Simulation summary

We ran GGA-PBEsol on AlB2P2As (P3m1) and found that its electronic density of states near the Fermi level (within about 0.2 eV) is 0.226 states/eV per atom.

We ran GGA-PBEsol on Mn3Fe3SnGe (P-6m2) (at 10 GPa) and found that its electronic density of states near the Fermi level (within about 0.2 eV) is 0.816 states/eV per atom, its degree of spin polarisation around EF is 15.88 % and its max. atomic spin moment ms is 1.665 Bohr magnetons.

We ran GGA-PBE on NiCd3 (Pm-3m) (on the lattice of PdCd3) and found that its electronic density of states near the Fermi level (within about 0.2 eV) is 0.426 states/eV per atom, its mean Fermi velocity ⟨vF⟩ is 8.803 10⁵ m/s and its max. atomic spin moment ms is 0.000 Bohr magnetons.

When Heusler MnCo2Sb (Fm-3m) is calculated with GGA-PBEsol (remark: doubtful), the electronic density of states near the Fermi level (within about 0.2 eV) is 0.553 states/eV per atom and the degree of spin polarisation around EF is -18.25 %.

We ran GGA-PBE on PdPtCo2O4 (C2/m) (+1% uniaxial strain along [001]) and found that its electronic density of states near the Fermi level (within about 0.2 eV) is 0.212 states/eV per atom and its uniaxial normal stress (compression negative) is 2.534 GPa.

When Re2Se3Te (P3m1) (at 4 GPa) is calculated with rev-vdW-DF2, the electronic density of states near the Fermi level (within about 0.2 eV) is 0.813 states/eV per atom.

We ran WC on B2 W0.5Mo0.5 and found that its electronic density of states near the Fermi level (within about 0.2 eV) is 0.533 states/eV per atom.

We ran LDA on TaMo3CN (Cm) and found that its electronic density of states near the Fermi level (within about 0.2 eV) is 0.574 states/eV per atom.